Simulation summary

Calculations on the reaction Si-Si + HBr → Si-Br + H-Si of one molecule with one Si-Si bond in hydrogenated amorphous silicon (a-Si:H) containing 10% hydrogen (H12Si108 supercell) (at one 2.43 Å bond picked for a low transition state, with the attacked Si bonded to 4 Si, and the leaving Si to 4 Si at angles of 94°, 104° and 126° to the bond, in the product) with r2SCAN+rVV10 (remark: a learned potential made the glass; other bonds change too) yield an atoms-in-molecules (AIM) charge on the Si undergoing attack of 0.49 e, a net atomic charge of the leaving Si from Bader analysis of 0.04 e, a net Bader charge on the reacting molecule's Br of -0.63 e and a transferred-H Bader charge of -0.68 e.